DFT results

compound, symmetry, system, functional, remark, formation energy [eV]
ScZn3InO6, "R3m, No. 160", "neutral O-site vacancy (site 4 of 6), 33-atom host supercell, chemical potentials taken from the elemental phases", SOGGA, doubtful: it includes the strain energy of another functional's geometry, 5.80
tetragonal GeP, "I4mm, No. 107", "neutral P interstitial, P-rich limit, 32-atom supercell", LDA, doubtful: it includes the strain energy of another functional's geometry, 1.91
Ti2W2C3, R3m, "neutral C vacancy (next to 6 W), 28-atom cell, from the pure elements", r²SCAN, -, -0.79
Na2UTe2O10, "C2/m, No. 12", "neutral O-site vacancy (site 4 of 5), 30-atom host supercell, chemical potentials taken from the elemental phases", SevenNet-0 (machine-learned potential), -, 1.45
Ca2HfPt4Ga3, P-4m2, "neutral C interstitial, 30-atom cell, from the pure elements", GGA-PBEsol, -, 1.29
USiS, "P4/nmm, No. 129", "neutral H in an interstitial position, 24-atom host supercell, chemical potentials taken from the elemental phases", BEEF-vdW, doubtful: it includes the strain energy of another functional's geometry, 0.30
Cs3TeO4F, P-43m, "neutral F interstitial, 36-atom cell, from the pure elements", r²SCAN, -, -1.50
CoAg3Al3, "R3m, No. 160", "neutral Ag-site vacancy (site 1 of 3), 28-atom host supercell, chemical potentials taken from the elemental phases", r²SCAN, doubtful, 0.78
TiTaNbCo9, "Amm2, No. 38", "neutral Co-site vacancy (next to 8 Co, 1 Nb, 1 Ta and 2 Ti), 24-atom host supercell, chemical potentials taken from the elemental phases", LDA, doubtful: it includes the strain energy of another functional's geometry, 2.37
ZrSnS3Se, "Pmn2_1, No. 31", "neutral Zr interstitial, 24-atom host supercell, chemical potentials taken from the elemental phases", rVV10, -, -4.04
BaTi2AlO6, "Cm, No. 8", "neutral Ti-site vacancy (6-fold site), 30-atom host supercell, chemical potentials taken from the elemental phases", GGA-PBEsol, "doubtful: the cell, or its vacuum, may be too small for this result", 4.58
Nb2MoRu, P4/mmm, "neutral Ru vacancy, 32-atom cell, from the pure elements", r2SCAN+SOC, doubtful: it includes the strain energy of another functional's geometry, 2.84
Ru3Pd2Ni3Ge8, "Pm, No. 6", "neutral Ru interstitial, 32-atom host supercell, chemical potentials taken from the elemental phases", GGA-PBEsol, -, 2.80
ZrFe12, "Immm, No. 71", "neutral N in an interstitial position, Fe-rich limit, 26-atom supercell", r2SCAN+rVV10, doubtful: it includes the strain energy of another functional's geometry, -2.07
MgZn2WO6, "R3, No. 146", "neutral W-site vacancy, 40-atom host supercell, chemical potentials taken from the elemental phases", GGA-PBEsol, -, 16.93
Ba4Nb3O10, "I4/mmm, No. 139", "neutral O-site vacancy (site 2 of 4), 34-atom host supercell, chemical potentials taken from the elemental phases", GGA-PBEsol, -, 6.45